Computed values

## methylated amorphous SiO2 (a model of SiOCH), with 2.8 Si-CH3 and 1.4 OH per nm², reaction O-H* + Si(nBu)(OH)3 → O-Si(nBu)(OH)2* + H2O (Si(nBu)(OH)3 = butyltrihydroxysilane), 1.45 nm² cell
optB88-vdW//r2SCAN+rVV10 results
remark: r2SCAN+rVV10 missed its lab check on barriers; one patch of a glass that a learned potential made; the slab may have a lower form
activation barrier (from the adsorbed state): 1.44 eV
transition-state energy (relative to the separated reactants): 0.08 eV

## otherwise H-covered Si(001)-(2×1) with SB steps (nonrebonded), reaction SiH3CH3(g) → SiH2CH3* + H* (dissociative adsorption) at two neighbouring atoms of a step's edge (bare Si and bare Si), periodic surface cell, 4.73 nm²
RPBE//r2SCAN+rVV10 results
remark: r2SCAN+rVV10 missed its lab check on barriers; a spin crossing wasn't calculated
activation barrier (from the adsorbed state): 0.13 eV
transition-state energy (relative to the separated reactants): 0.42 eV
reverse barrier: 2.07 eV
overall barrier (largest rise from any state to a later one): 0.42 eV